Simulation summary

- W4Se7Te in Pm, neutral point defect V_{Se} (site 4 of 7), 24-site supercell, all Δμ = 0 relative to the elemental phases: GGA-PBE (remark: doubtful: it includes the strain energy of another functional's geometry) E_form 2.80 eV
- CaBe2CS in P3m1: GGA-PBE (remark: doubtful) CBM effective mass 0.61 m₀
- thallium monochloride (TlCl) in Fm-3m, (001) face, slab thickness = 6.5 Å: GGA-PBE γ_surf 0.05 J m⁻²
- niobium(IV) sulfide (NbS2), neutral point defect Nb_{S} in a sheet, supercell size: 36 atoms, chemical potential limit: S-rich: r²SCAN+SOC (remark: doubtful: it includes the strain energy of another functional's geometry) E_form 6.34 eV